Calculated properties

Compound	Space group	System	Method	Remark	Bulk modulus B0 [GPa]
CeNF	R-3m	-	HSE06	-	131
potassium mercury tin selenide K2HgSnSe4	No. 121	-	r2SCAN	-	23
V-Mo compound V3Mo2	No. 166	-	PBEsol	-	231
Ni-Fe compound Ni3Fe	No. 139	-	EAM (force field)	-	160
BeAg2SiTe3S	P1	-	MACE-MPA-0 (machine-learned potential)	-	44
YbSb2O4I	P4/mmm	-	PBEsol	-	77
magnesium scandium zirconium oxide MgSc2ZrO6	No. 146	-	PBEsol	-	170
Al2Se3S2	No. 8	lattice parameters set to Ga2Se3S2 values	HSE06	-	15
ordered LaAs0.8P0.2	No. 166	-	SevenNet-l3i5 (machine-learned potential)	-	66
La-Mn compound LaMn2	No. 227	-	PBEsol	not the ground state	108
nickel lithium arsenide NiLiAs	No. 216	-	PBEsol	-	96
Ag-Cu compound AgCu5	No. 164	-	MACE-MPA-0 (machine-learned potential)	-	121
ScGaGe	Cmcm	on the lattice of ScSiGe	r2SCAN	-	100
NbAlW2Ru4Co8	I4mm	-	SevenNet-l3i5 (machine-learned potential)	-	235
Ni3AlS4	I-42m	-	MACE-MPA-0 (machine-learned potential)	-	86
Mg6SnSiO2	P4/mmm	-	PBEsol	-	80